DFT results

| crystal | space group | method | shear modulus [GPa] | Young's modulus (Y) [GPa] |
|---|---|---|---|---|
| Fe2Te3O9 | No. 62 | r2SCAN meta-GGA | 35 | 90 |